1. Y2Pt3AgGe4 (No. 115): DFT (PBEsol) density of states within about 0.4 eV of the Fermi energy 0.419 states/eV per atom
2. LaIr4Se8 (No. 166), I at the Se position (site 1 of 2), on 1 of 16 sublattice sites: optB88-vdW density of states within about 0.4 eV of the Fermi energy 0.294 states/eV per atom
3. CaPd2Ga3 (No. 191), neutral Ca self-interstitial, 36-atom supercell: DFT (r2SCAN) density of states within about 0.4 eV of the Fermi energy 0.398 states/eV per atom
4. Nb2WSi6 (No. 21), Al at the Si position (next to 2 Nb, 9 Si and 3 W), 4.17% Al-doped: DFT (PBEsol) density of states within about 0.4 eV of the Fermi energy 0.325 states/eV per atom
5. Y2Pd4CuGa3 (P-4m2), neutral Ga-on-Cu antisite, 40-atom cell: DFT (r2SCAN) density of states within about 0.4 eV of the Fermi energy 0.511 states/eV per atom
6. YSc2Zn (P4/mmm): DFT (r2SCAN) density of states within about 0.4 eV of the Fermi energy 1.160 states/eV per atom
7. Sc2BiS (No. 166), W at the Bi position, on 1 of 7 sublattice sites: OFR2 density of states within about 0.4 eV of the Fermi energy 0.619 states/eV per atom
8. MgAg6Al (P4/mmm), neutral Ag-on-Al antisite, 32-atom cell: HSEsol density of states within about 0.4 eV of the Fermi energy 0.245 states/eV per atom
9. HgSb2 (No. 164), neutral O at an interstitial site, 27-atom supercell: BEEF-vdW density of states within about 0.4 eV of the Fermi energy 0.292 states/eV per atom
10. Zr3Zn3N (No. 227), Hf at the Zr position, on 1 of 12 sublattice sites: r²SCAN+SOC density of states within about 0.4 eV of the Fermi energy 0.600 states/eV per atom
11. Ba8AuN2 (No. 12), Sr at the Ba position (6-fold site), 6.25% Sr-doped: r²SCAN+SOC density of states within about 0.4 eV of the Fermi energy 0.830 states/eV per atom
12. Sc3BC3 (No. 123), neutral B monovacancy, 28-atom supercell: DFT (PBEsol) density of states within about 0.4 eV of the Fermi energy 0.339 states/eV per atom
13. ZrPd12Bi3 (P4/mmm): SOGGA (remark: doubtful: the average over energy may be far from the value at the Fermi level itself, and can even change the other way) density of states within about 0.4 eV of the Fermi energy 0.537 states/eV per atom
14. Mo2GaC (No. 160): hybrid DFT (HSE06) density of states within about 0.4 eV of the Fermi energy 0.392 states/eV per atom
15. TiVO4 (No. 20): DFT (r2SCAN) density of states within about 0.4 eV of the Fermi energy 0.207 states/eV per atom, spin polarisation near the Fermi level 99.47 %, maximum site-projected spin moment 0.878 μ_B
16. L21 MnFe2Si, Re at the Mn position, on 1 of 8 sublattice sites: BEEF-vdW density of states within about 0.4 eV of the Fermi energy 0.835 states/eV per atom, spin polarisation near the Fermi level 78.27 %, total spin moment per cell 23.9 μ_B, maximum site-projected spin moment 2.518 μ_B
17. Mg4Pt2Ag (No. 166), neutral Ag monovacancy, 28-atom supercell: vdW-DF2 density of states within about 0.4 eV of the Fermi energy 0.322 states/eV per atom
18. beta-Ti3Au (Pm-3n), Co substituting for Au, 12.5% Co: rMS-RPBEl density of states within about 0.4 eV of the Fermi energy 1.108 states/eV per atom
19. Sr2Pd4CuSn3 (No. 115): r²SCAN+D3(BJ)-ATM density of states within about 0.4 eV of the Fermi energy 0.488 states/eV per atom
20. Sc4BiAs2 (P21/m), neutral Sc vacancy (8-fold site), 28-atom cell: DFT (PBEsol) density of states within about 0.4 eV of the Fermi energy 0.656 states/eV per atom
21. Ti4IrCo (No. 123): hybrid DFT (HSE06) density of states within about 0.4 eV of the Fermi energy 0.483 states/eV per atom, spin polarisation near the Fermi level 5.79 %, maximum site-projected spin moment 1.623 μ_B
22. Gd6BiO12 (No. 148): optPBE-vdW density of states within about 0.4 eV of the Fermi energy 0.283 states/eV per atom, spin polarisation near the Fermi level 92.69 %, maximum site-projected spin moment 6.728 μ_B
23. Sc4CNO2 (I4/mmm), Bi substituting for Sc (next to 1 C, 1 N and 4 O), 1 in 16: DFT (PBEsol) density of states within about 0.4 eV of the Fermi energy 0.248 states/eV per atom
24. Ca2TaPt3Si4 (C222): DFT (r2SCAN) density of states within about 0.4 eV of the Fermi energy 0.375 states/eV per atom